DFT results

- HF with O=C(O)C$_{1}$CC$_{1}$ at 160 °C and 3000 Pa: PySCF (B3LYP, small basis) (remark: the pressure is the additive's, beside 1,000 Pa of HF) helper's saddle energy on nitride -0.26 eV, helper's share of the nitride's rate 0.54, helper's saddle energy on oxide -0.02 eV, log10 of the nitride's etch rate in nm/min -2.42, log10 of the selectivity for nitride 2.70
- HF with O=C(O)C(F)(F)C(F)(F)F at 235 °C and 20000 Pa: B3LYP-D3(BJ) (remark: the pressure is the additive's, beside 1,000 Pa of HF) helper's saddle energy on nitride -0.48 eV, helper's saddle energy on oxide 0.25 eV
- HF with added CF₃CO₂H (15000 Pa, 120 °C): our DFT code (PBE-D3) (remark: the pressure is the additive's, beside 1,000 Pa of HF) helper's saddle energy on nitride -0.63 eV, helper's share of the nitride's rate 1, log10 of the nitride's etch rate in nm/min 2.59, log10 of the selectivity for nitride 8.08
- HF with O=C(O)C(Cl)(Cl)Cl, 250 °C, 6000 Pa: PySCF (B3LYP, small basis) (remark: the pressure is the additive's, beside 1,000 Pa of HF) helper's saddle energy on nitride -0.42 eV, helper's share of the nitride's rate 0.49, helper's saddle energy on oxide 0.03 eV, log10 of the nitride's etch rate in nm/min -1.91, log10 of the selectivity for nitride 2.08
- HF with O=C(O)C(F)Cl, 250 °C, 5000 Pa: B3LYP-D3(BJ) (remark: the pressure is the additive's, beside 1,000 Pa of HF) helper's saddle energy on nitride -0.42 eV, helper's saddle energy on oxide 0.21 eV